{"compound": "amorphous Al78Hf22 oxide", "method": "r2SCAN+rVV10", "remark": "a learned potential made the glass", "harmonic lattice specific heat CV at 500 K [J/g·K]": 0.639, "harmonic lattice specific heat CV at 600 K [J/g·K]": 0.670}
{"compound": "amorphous Ge-Te-Sb (33 at.% Te and 32 at.% Sb, balance Ge)", "method": "r2SCAN+rVV10", "remark": "a learned potential made the glass", "specific mass [g/cm³]": 5.73}